Rh6NbSc (space group Fm-3m)
functional: r²SCAN
shear modulus G: 131 GPa
modulus of elasticity in tension: 333 GPa
Poisson's ratio (μ): 0.27
mass per unit volume: 10.8 g/cc
bulk modulus B: 240 GPa
Ranganathan–Ostoja-Starzewski anisotropy index: 0.46

YAgAuSi2 (space group I-4m2)
functional: r²SCAN
number of electrons in occupied 4d states per Y atom: 2.2
band center ε_4d − EF of occupied Y states: -2.90 eV
number of electrons in occupied 4d states per Ag atom: 9.7
band center ε_4d − EF of occupied Ag states: -5.94 eV
number of electrons in occupied 5d states per Au atom: 9.6
band center ε_5d − EF of occupied Au states: -5.84 eV